Within r2SCAN, the bcc V/fcc Rh heterointerface with V(110) ∥ Rh(111) as the contact planes (listed from the bottom up, strained by up to 2.5%, close-packed rows parallel) (remark: an idealized interface) is found to have a net Bader charge per area of the lower V of 6.8 e/nm² and a net Bader charge per area of the upper Rh of -6.8 e/nm².